Calculated properties

A Si dangling bond (backed by three Si, a centre of the Pb family) with added OH near the interface of SiO2/Si(110) interface (0.8 Å into the Si from interface 2) was studied in HISS (remark: one site in one model; shallow levels aren't counted; a lower structure may be missing), where its charge state stable for all Fermi levels in the Si band gap equals 0.00 e.